At the DFT-r2SCAN level, Pd$_{8}$Cu$_{3}$Au$_{8}$ (space group No. 2) shows a states at the Fermi level per eV per atom of its element (Pd 4d) of 0.44, a states at the Fermi level per eV per atom of its element (Cu 3d) of 0.095 and a states at the Fermi level per eV per atom of its element (Au 5d) of 0.097.

According to DFT-HSE06, Mg$_{4}$Sc$_{3}$Si$_{8}$O$_{24}$ (space group No. 3) has a sizes of the largest moments within atomic spheres (Sc) of 0.33 μB.

At the r2SCAN+rVV10 shifted to the HSE06 gap level, ScPSe2S2 (space group P-1) shows a calculated onset above band gap of 0.21 eV, an onset of direct absorption at 10 per μm of 3.31 eV, a direct absorption at 589 nm of 0.00 per μm and an efficiency of an ideal solar cell 0.5 μm thick by direct absorption of 12.3 %.

At the r2SCAN+U level, Li$_{3}$V$_{5}$O$_{8}$ (space group No. 12) shows a volume of 9.2 Å³/atom.

At the DFT-r2SCAN level, α-trilithium nitride shows an electron density of states mass of 0.37 m_e, an effective density of conduction states at 300 K of 5.7e+18 per cm³, a hole mass of 1.5 m_e, a hole density of states mass of 2.9 m_e, an effective density of valence states at 300 K of 1.2e+20 per cm³ and a distance to the next valence band of 0.00 eV.

At the DFT-r2SCAN level, Au$_{4}$Ga$_{3}$Sb$_{3}$ (space group No. 156) shows a plasma frequency of 5.12 eV, a rms Fermi velocity of 8.00 ×10⁵ m/s, a resistivity times mean free path of 15.9 ×10⁻¹⁶ Ω m², a lowest plasma frequency of 4.80 eV, a highest plasma frequency of 5.28 eV and a resistivity times mean free path along best axis of 14.9 ×10⁻¹⁶ Ω m².

According to r2SCAN+rVV10, NiPt$_{2}$Se$_{6}$ (space group No. 12) has a nearest neighbours (Ni–Se) of 2.39 Å and a nearest neighbours (Pt–Se) of 2.49 Å.

According to DFT-r2SCAN, La$_{2}$Zn$_{7}$In (space group No. 115) has a bulk modulus of 74 GPa.

According to DFT-r2SCAN, BaIrInSn (space group No. 160) has a shear modulus of 26.1 GPa, a Young's modulus of 68.6 GPa, a Poisson ratio of 0.32, a density of 8.24 g/cm³, a hydrostatic bulk modulus of 57.9 GPa and a universal anisotropy index of 0.36.

At the DFT-HSE06 level, Cs2RhCl2F4 (space group I4/mmm) shows a calculated band gap of 2.02 eV.

According to DFT-r2SCAN, Y$_{2}$Pt$_{4}$CuP$_{3}$ (space group No. 115) has an interband ε2 (0.5 eV) of 59, an interband ε2 (0.75 eV) of 37, an interband ε2 (1 eV) of 18, an interband ε2 (1.25 eV) of 14, an interband ε2 (1.5 eV) of 18 and an interband ε2 (2 eV) of 14.

According to r2SCAN+rVV10, PtRh$_{3}$Te$_{8}$ (space group No. 12) has an absorption of a small sphere in water (400 to 700 nm) of 15 μm²/μm³ and an absorption of a small sphere in water (700 to 1350 nm) of 5.3 μm²/μm³.

At the r2SCAN+U level, FrCo$_{3}$O$_{6}$ (space group No. 12) shows a mean Bader basin volume (Fr) of 43.8 Å³, a mean Bader basin volume (Co) of 6.9 Å³ and a mean Bader basin volume (O) of 12.9 Å³.

At the DFT-r2SCAN level, BaSrCu10 (space group Pmmm) shows an interband ε2 (3 eV) of 7.1 and an interband ε2 (5 eV) of 4.9.

At the DFT-r2SCAN level, LaCrFeC$_{2}$ (space group No. 119) shows a magnetisation of 0.49 T and a spin polarisation at Fermi level of -22 %.

At the DFT-r2SCAN level, Nb$_{3}$InC (space group No. 63) shows an electrons per atom (filled shells, C 2p) of 3.1 and a band centre from the Fermi level (filled shells, C 2p) of -4.53 eV.